Calculated properties

- bare TiN(100) surface, surface Ti atom (bonded to 5 N, and to I of the adsorbate; level with the adsorbate-free surface's top heavy atom) beside reacted HI (split into I (on Ti) and H (on Ti)), at a coverage of 0.86/nm²: RPBE ΔSCF on r²SCAN+rVV10 geometries (remark: its lab check passed, but had no case like this; its calibration, in a metal, may not carry over; other products may be lower) Ti 2p3/2 core-level binding energy (CLBE, Fermi-level reference, aligned to one measured peak) 455.03 eV
- chlorinated rutile TiO2(110), with 2.6 terminal Cl and 2.6 bridging Cl per nm², surface Ti atom (bonded to 5 O, and to Br of the adsorbate; 2.4 Å below the adsorbate-free surface's top heavy atom) beside reacted HBr (split into Br (on Ti) and H (on O)), at a coverage of 0.87/nm²: r²SCAN ΔSCF on r²SCAN+rVV10 geometries (remark: its lab check passed, but had no case like this; its calibration, in a metal, may not carry over; other products may be lower; less sure, as electrons probably drifted into a level that the hole pulls down; less sure for a transition metal in a compound) Ti 2p3/2 binding energy (referenced to the vacuum level of the adsorbate-free surface, calibrated to one measured line) 464.21 eV